Calculated properties

ordered Ga₀.₆₂₅Al₀.₃₇₅Se (space group P3m1, No. 156), under biaxial strain of +3% in the (0001) plane by PBE+D3 => hole effective mass (harmonic mean over directions) 0.191 m₀
TiSiC2 (space group P3m1), at 9 GPa by DFT (LDA) (remark: doubtful) => hole effective mass (harmonic mean over directions) 1.432 m₀
ordered Hf₀.₇₅Zr₀.₂₅O₂ (space group P-4m2, No. 115), +3% (110) biaxial strain, out-of-plane dimension fixed by DFT-PBEsol (remark: doubtful) => hole effective mass (harmonic mean over directions) 1.549 m₀
BaSr₂Sn₃O₉ (space group P4/mmm, No. 123), +3% (001) biaxial strain, out-of-plane dimension fixed by DFT-PBE (remark: doubtful: the gap is so narrow that the bands may be inverted) => hole effective mass (harmonic mean over directions) 1.118 m₀
ZrGe₃O₈ (space group C222, No. 21), +1% (001) biaxial strain, out-of-plane dimension fixed by DFT-PBE (remark: doubtful) => hole effective mass (harmonic mean over directions) 3.015 m₀
zinc blende ZnSe (space group F-43m, No. 216), under uniaxial strain of +2.4% in the [110] direction by DFT-PBE => hole effective mass (harmonic mean over directions) 0.219 m₀, E(ε) − E(0) 2.780 meV per atom, tension-positive uniaxial stress 1.710 GPa; vs observed: unstrained ZnSe (zincblende, F-43m): hole mass = 0.6 m_e
CuGaPCl (space group I2₁2₁2₁, No. 24), under biaxial strain of -0.5% in the (001) plane by GLLB-SC => hole effective mass (harmonic mean over directions) 0.547 m₀
Tl₃BiF₆ (space group Fm-3m, No. 225) by DFT-PBE => hole effective mass (harmonic mean over directions) 0.394 m₀
Sn₂HfZrO₆ (space group R3m, No. 160) by AM05 => hole effective mass (harmonic mean over directions) 0.897 m₀
Sc₂PbS₄ (space group Pnma, No. 62) by DFT-PBE => hole effective mass (harmonic mean over directions) 0.642 m₀
BaCaMgTeO₆ (space group F-43m, No. 216) by DFT-r2SCAN => hole effective mass (harmonic mean over directions) 1.185 m₀
ZrWO₅ (space group Pm, No. 6), under biaxial strain of +2% in the (001) plane by DFT-r2SCAN => hole effective mass (harmonic mean over directions) 2.077 m₀, mean in-plane normal stress in the tension-positive convention 5.764 GPa